First-principles data

When Y3Pt2Ga7 (space group Cmmm) is calculated with r2SCAN, the occupation n_4d per Y atom is 2.1, the centre of gravity of the occupied Y 4d states with respect to the Fermi energy is -2.53 eV, the occupation n_5d per Pt atom is 8.9, the centre of gravity of the occupied Pt 5d states with respect to the Fermi energy is -4.04 eV, the occupation n_4s per Ga atom is 1.1 and the centre of gravity of the occupied Ga 4s states with respect to the Fermi energy is -6.72 eV. When Al2Co3Ga (space group P4/mmm) is calculated with r2SCAN, the worst-axis resistivity scaling figure of merit ρ_0 × λ is 26.3 ×10⁻¹⁶ Ω m². We ran r2SCAN+U on MgNiPdO4 (space group Imma) and found that its avg. Bader vol. (Mg) is 5.4 Å^3, its avg. Bader vol. (Ni) is 8.6 Å^3, its avg. Bader vol. (Pd) is 10.8 Å^3 and its avg. Bader vol. (O) is 12.9 Å^3. We ran r2SCAN on Cu2F8Na (space group C2/m) and found that its net spin moment is 0.09 μ_B/atom.